Compound & Space group & System & Theory & Result \\
\hline
Zr2Pt3Se10 & P-3m1 & neutral Pt vacancy (site 2 of 2), 45-atom cell & r2SCAN & density of states within about 0.4 eV of the Fermi energy 0.183 states/eV per atom \\
tetragonal CsKPdH$_2$(110) & I4mm & d$_{slab}$ = 12.0 Å & HLE17 & electron affinity 1.46 eV \\